| Formula | Space group | Case | Theory | Result |
|---|---|---|---|---|
| Ir₂Te₄Zn | I4₁/amd | In dopant on a Zn site (In_Zn), 1 out of 4 | r2SCAN | computed widest DOS gap near the Fermi level EF 0.474 eV; computed E_LUMO − E_HOMO 0.000 eV |
| MgNb2Ir3 | P4/mmm | neutral Nb-on-Mg antisite, 24-atom cell, from the pure elements | r2SCAN | E_form -0.27 eV |
| AgAu₄In | C2/m | - | PET-MAD-S 1.6 (machine-learned potential) | cell volume per atom 18.3 Å³ per atom |
| Ca₂I₆Pb | R3̄m | neutral missing I atom (v_I) (site 1 of 3), 36-atom supercell | r²SCAN+D3(BJ) | cell spin magnetic moment 1 μB; largest local spin magnetic moment μ_spin 0.047 μB |